Computed values

With rev-vdW-DF2, we obtain for N₂(ads) on CH₂CHCHCH₂-precovered Ru(0001) with a CH₂CHCHCH₂ areal density of 2.0 × 10^14 cm⁻² (1.02 nm² cell) a sum of net atomic Bader charges over the adsorbate of -0.34 e, a ΔΦ (after minus before adsorption) of 0.26 eV and a highest unscaled harmonic adsorbate frequency ω_max of 2055 1/cm.
Calculations on CoCp2 adsorbed on chlorinated rutile TiO2(110), with 2.6 terminal Cl and 2.6 bridging Cl per nm² (coverage 0.87 per nm², intact) with r²SCAN+rVV10 (remark: a self-trapped state could be lower; the gap nearly closes, so it's sensitive to the cell and method) yield an adsorbate charge state from Bader charge analysis (net charge, electron gain negative) of 0.90 e, a vacuum level shift upon adsorption of -2.89 eV and a magnitude of the net Hirshfeld spin moment on the adsorbate of 0.00 μ_B.